PET-MAD-S 1.6 (machine-learned potential) run on cubic Cu₃HfSe₄ in #215 finished: E_form = -0.62 eV atom⁻¹
GGA-PBEsol run on tetragonal RuVHf₂ in #123 (remark: not the ground state) finished: D(E) averaged from about 0.2 eV below to about 0.2 eV above E_F = 1.282 states/eV per atom, average band velocity magnitude at E_F = 3.428 10⁵ m/s, spin polarisation near the Fermi level = -9.92 %, shear modulus (VRH average) = 74.67 GPa, E_VRH = 194.5 GPa, elastic stiffness c11 = 261.2 GPa